DFT results

Within DFT (PBEsol), AgCuRbFrTe2 (space group C2/m) is found to have a hole effective mass (harmonic mean over directions) of 0.120 mₑ, a Hill shear modulus of 16.72 GPa, a Young's modulus (Voigt–Reuss–Hill average) of 42.20 GPa, a maximum zone-centre vibrational frequency of the computational cell of 168.8 cm^-1, an E_mix (ref. FrRbAg2Te2 and FrRbCu2Te2, both P-3m1) of 5.619 meV atom⁻¹ and a ν_H of 0.262.
B5P2AsSb2 (space group C2) was studied in DFT (PBEsol), where its hole effective mass (harmonic mean over directions) equals 0.275 mₑ, its Hill shear modulus equals 120.0 GPa, its Young's modulus (Voigt–Reuss–Hill average) equals 277.6 GPa, its ν_H equals 0.157, its empirically estimated Vickers hardness equals 18.11 GPa and its longitudinal sound speed in the polycrystalline material equals 7.611 km/s.
InNbF6 (space group Fm-3m) was studied in DFT (PBEsol), where its hole effective mass (harmonic mean over directions) equals 1.016 mₑ, its Hill shear modulus equals 3.34 GPa, its Young's modulus (Voigt–Reuss–Hill average) equals 9.35 GPa, its stiffness matrix element C11 equals 34.27 GPa and its stiffness matrix element C12 equals 6.59 GPa.
Within r2SCAN meta-GGA, Y2LiC3O9F (space group P-6m2) is found to have a hole effective mass (harmonic mean over directions) of 1.719 mₑ and a maximum zone-centre vibrational frequency of the computational cell of 1526 cm^-1.